compound	space group	system	method	remark	result
Mn₄Ir₃PtSn₄	P4̄3m	-	PET-OMat-S (machine-learned potential)	not the ground state	bulk modulus 108 GPa
wurtzstannite Cu₂MnGeS₄	-	neutral Ge vacancy defect, simulation box of 32 atoms	r²SCAN	-	net spin moment of the cell 16 μB; largest spin moment on one atom 4.123 μB
ZrCu₂Zn(1 1 0)	Fm3̄m	t_film = 10.8 Å	HSE12s	-	work function 3.94 eV
MgHgS₂(0 1 0)	Cm	t_film = 7.6 Å	GGA-PBEsol	-	mean distance to the nearest neighbour 2.404 Å; distance between the film's outermost nuclei 6.857 Å; shortest distance between two atoms 2.366 Å